DFT results

Crystal, Space group, Method, Mean interband ε2 from 800 to 2500 nm
Ag5Au2Bi, Immm, r²SCAN, 44